Simulation summary

1. Sr5O4Te (space group I-4, no. 82): r2SCAN volume 21.9 Å³ per atom